Simulation summary

| crystal | symmetry | theory | net magnetic moment [μB/atom] |
|---|---|---|---|
| YbIrGe | Pnma, #62 | DFT (r2SCAN) | 0.0 |
| niobium tetrafluoride (NbF₄) | I4/mmm, #139 | r2SCAN+rVV10 | 0.0 |